[r2SCANh] ZnTbKTe3 (Cmcm, #63): formation energy = -1.3 eV/atom
[r2SCAN+rVV10] Y5Se4S (I4/mmm, #139): shear modulus = 36 GPa, Young's modulus = 95 GPa
[r2SCAN+rVV10] HfAsTe (Immm, #71), (011) surface plane: work function = 5.0 eV
[DFT-r2SCAN] ilmenite-type ZnSnO3 (R-3): lattice thermal conductivity in its best direction at 300 K by the Boltzmann equation in r2SCAN = 7.61 W/(m K), rise in the lattice thermal conductivity in r2SCAN at 300 K with one isotope of each element = 1.21 %
[r2SCAN+U] triclinic NiBiO3: volume = 12 Å³/atom
[DFT-r2SCAN] CoAsS (Pmn21, #31): shear modulus = 110 GPa, Young's modulus = 262 GPa
[DFT-r2SCAN] RhMnSb6 (C2/m, #12): formation energy = -0.2 eV/atom
[AMSET without the carriers' screening of phonons (r2SCAN's bands fitted to HSE06's, with spin-orbit coupling)] Cu2GaAlSe2S2 (C2): mobility of electrons at 900 K by AMSET = 90 cm²/(V s), peak power factor with electrons at 900 K by AMSET = 7.4 μW/(cm K²), Seebeck coefficient with 10¹⁹ electrons per cm³ at 900 K by AMSET = -239 μV/K, peak figure of merit with electrons at 900 K for an assumed lattice = 0.49, mobility of electrons at 900 K by AMSET along the second-best axis = 89 cm²/(V s), rate at which polar phonons scatter electrons in the pure crystal at 900 K = 77.1 per ps
[phonons alone in r2SCAN, at 300 K] La3Ni2B2N3 (I4/mmm): mean free path of electrons at 300 K in r2SCAN = 5.7 nm
[derived from AMSET without the carriers' screening of phonons (r2SCAN's bands fitted to HSE06's, with spin-orbit coupling), and from the phonons' Boltzmann equation (r2SCAN)] CdCu2SiTe2Se2 (Fmm2, #42): peak figure of merit with holes at 300 K for the calculated lattice = 0.065
[r2SCAN+rVV10] AgHg2AlSe4 (I-42m), (101) surface (remark: perhaps lowered by a distortion): surface energy = 0.3 J/m2
[DFT-r2SCAN] PtMg2 (I4/mcm, #140): shear modulus = 39 GPa, Young's modulus = 100 GPa